Simulation summary

Compound; Space group; Theory; Electron effective mass m* [m0]
Cs3KAg2H6; P-3m1; r2SCAN+rVV10; 2.00
GaI2Cl; P-1; r2SCAN+rVV10; 1.20
AgInI4; I-4; r2SCAN+rVV10; 0.50
TiO (titanium monoxide); P1; r2SCAN+U; 1.50
C4H14MnN8O6; P-1; r2SCAN+rVV10; 5.90
Ca2FeTaO6; P21/c; r2SCAN+U; 4.80
MgS (magnesium sulfide); Pm-3n; r2SCAN+rVV10; 0.37
LiAlPo2; I-42d; r2SCAN+rVV10; 0.16
CsSrPdF6; Imma; r²SCAN; 4.00
CaMg2(PO4)2; P-3; r²SCAN; 0.52
Sm2GaSbO7; Imma; r²SCAN; 0.38
C24H48N2O2; P-1; r2SCAN+rVV10; 2.20
C10H10Br2N2O3; P-1; r2SCAN+rVV10; 4.40
Tl3Mg2MnCl9; P-3m1; r2SCAN+U+rVV10; 0.43
Rb3La3NpS8; R-3m; r2SCAN+rVV10; 5.40
C7H5CuN6S; P21/c; r2SCAN+rVV10; 6.50